Calculated properties

compound	system	theory	O height above the topmost atoms of the clean surface [Å]	off-center displacement of O [Å]	nearest-neighbor O–Si distance [Å]	partial charge on O from Bader analysis [e]	maximum displacement of the host atoms [Å]
O_Pt in PtSi(011) (Si-terminated, site depth 1.0 Å)	lattice constants ordered b < a < c, oxygen displaced from the site upon relaxation	rev-vdW-DF2	0.59	1.70	1.71	-1.56	0.91